Computed values

## gas-phase reaction Pd(PF3)2 → Pd(PF3) + PF3
PBE0-D3(BJ) results
Pd-P bond distance to the departing ligand in the reactant complex: 2.209 Å
total Wiberg-Mayer bond order to the leaving ligand: 0.67
compliance-based force constant of the bond that breaks: 163 N/m
net Bader charge on the leaving group in the reactant: 0.06 e
vertical electronic dissociation energy (unrelaxed fragments): 142 kJ/mol